crystal & space group & functional & result \\
\hline
NaMgF3 & Pnma, #62 & r2SCAN + spin-orbit coupling & valence-band spin splitting 0.00 meV; linear spin-splitting coefficient for holes 0.00 eV Å; spin splitting of the conduction band 0.00 meV; spin-splitting coefficient αCB 0.00 eV Å \\
Rb2LiSbS4 & Fddd, #70 & r2SCAN + spin-orbit coupling & valence-band spin splitting 0.00 meV; linear spin-splitting coefficient for holes 0.00 eV Å; spin splitting of the conduction band 0.00 meV; spin-splitting coefficient αCB 0.00 eV Å \\
PtC10N2H8Cl4 & P-1, #2 & r2SCAN + spin-orbit coupling & valence-band spin splitting 0.00 meV; linear spin-splitting coefficient for holes 0.00 eV Å; spin splitting of the conduction band 0.00 meV; spin-splitting coefficient αCB 0.00 eV Å \\
LaInSe2 & R-3m, #166 & r2SCAN + spin-orbit coupling & valence-band spin splitting 0.00 meV; linear spin-splitting coefficient for holes 0.00 eV Å; spin splitting of the conduction band 0.00 meV; spin-splitting coefficient αCB 0.00 eV Å \\
ordered SrTe0.5S0.5 & P6_3/mmc, #194 & r2SCAN + spin-orbit coupling & valence-band spin splitting 0.00 meV; linear spin-splitting coefficient for holes 0.00 eV Å; spin splitting of the conduction band 0.00 meV; spin-splitting coefficient αCB 0.00 eV Å \\
C4H17B11 & P2_1/m, #11 & r2SCAN + spin-orbit coupling & valence-band spin splitting 0.00 meV; linear spin-splitting coefficient for holes 0.00 eV Å; spin splitting of the conduction band 0.00 meV; spin-splitting coefficient αCB 0.00 eV Å \\
RbAgTiCl6 & P312, #149 & r2SCAN + spin-orbit coupling & valence-band spin splitting 31 meV; linear spin-splitting coefficient for holes 0.13 eV Å; spin splitting of the conduction band 0.00 meV \\
Ba3O2S & P-3m1, #164 & r2SCAN + spin-orbit coupling & valence-band spin splitting 0.00 meV; linear spin-splitting coefficient for holes 0.00 eV Å; spin splitting of the conduction band 0.00 meV; spin-splitting coefficient αCB 0.00 eV Å \\
tetragonal KN3 & - & r2SCAN + spin-orbit coupling & valence-band spin splitting 0.00 meV; linear spin-splitting coefficient for holes 0.00 eV Å; spin splitting of the conduction band 0.00 meV; spin-splitting coefficient αCB 0.00 eV Å \\
RbReO3S & P21/c & r2SCAN + spin-orbit coupling & valence-band spin splitting 0.00 meV; linear spin-splitting coefficient for holes 0.00 eV Å; spin splitting of the conduction band 0.00 meV; spin-splitting coefficient αCB 0.00 eV Å \\
BiInMoO6 & P-31c, #163 & r2SCAN + spin-orbit coupling & valence-band spin splitting 0.00 meV; linear spin-splitting coefficient for holes 0.00 eV Å; spin splitting of the conduction band 0.00 meV; spin-splitting coefficient αCB 0.00 eV Å \\
K2PbZrTe4 & P2/m, #10 & r2SCAN + spin-orbit coupling & valence-band spin splitting 0.00 meV; linear spin-splitting coefficient for holes 0.00 eV Å; spin splitting of the conduction band 0.00 meV; spin-splitting coefficient αCB 0.00 eV Å \\
C3H6BiI2NS2 & C2/c, #15 & r2SCAN + spin-orbit coupling & valence-band spin splitting 0.00 meV; linear spin-splitting coefficient for holes 0.00 eV Å; spin splitting of the conduction band 0.00 meV; spin-splitting coefficient αCB 0.00 eV Å \\
ordered Sr2NBr0.2Cl0.8 & R-3m, #166 & r2SCAN + spin-orbit coupling & valence-band spin splitting 0.00 meV; linear spin-splitting coefficient for holes 0.00 eV Å; spin splitting of the conduction band 0.00 meV; spin-splitting coefficient αCB 0.00 eV Å \\
BaAl4Te7 & Pc, #7 & r2SCAN + spin-orbit coupling & valence-band spin splitting 15 meV; linear spin-splitting coefficient for holes 0.26 eV Å; spin splitting of the conduction band 0.00 meV; spin-splitting coefficient αCB 0.30 eV Å \\
C18H18Cl2N2 & P21/c & r2SCAN + spin-orbit coupling & valence-band spin splitting 0.00 meV; linear spin-splitting coefficient for holes 0.00 eV Å; spin splitting of the conduction band 0.00 meV; spin-splitting coefficient αCB 0.00 eV Å \\